DFT results

CaLaAuIn (F-43m, no. 216) by AM05 => formation enthalpy -0.58 eV/atom
Hf4N4At3Br (Fmm2) by HSE06+D3(BJ) => formation enthalpy -1.68 eV/atom